Q: What does PET-MAD (a learned potential) give for O migration via O-Si⁴⁺-O in amorphous SiO2 (model C, site 60, Si-O-Si bond angles 131° and 129°)?
A: The defect formation energy relative to the atom in c-Si is 4.33 eV and the site energy difference (final site minus initial site) is 0.177 eV.

Task: estimate the PET-MAD (a learned potential) result for the Σ19(116) coincidence site lattice (CSL) boundary of Ir.
Answer: E_GB 1.54 J/m² and excess volume 0.264 Å

Q: What does LDA (CP2K, on a learned potential's structure) give for the rhodium Σ5(210) boundary with an interstitial sulfur impurity at site #1?
A: The RA product is 0.5903 fΩ m².

Task: estimate the PET-MAD (a learned potential) result for the Σ13(510) W grain boundary co-doped with C in interstitial position 1 and P on the open W site.
Answer: segregation energy per defect -1.68 eV and excess volume 1.08 Å